r²SCAN gives CdKNaS<sub>2</sub> (No. 119) (remark: doubtful) a directional harmonic mean hole mass ⟨1/m<sub>h</sub>*⟩⁻¹ of 0.879 m_0.

r²SCAN gives ordered AgAuSe<sub>0.5</sub>S<sub>0.5</sub> (No. 6) a volume of 24.0 Å3/atom.